First-principles data

[PET-OMAD-S (machine-learned potential)] La5ScSb6 (C2/m): volume per atom = 32.3 Å^3/atom
[r2SCAN] cubic perovskite TlNiF3 (Pm-3m), -2% biaxial strain in the (110) plane: volume per atom = 13.3 Å^3/atom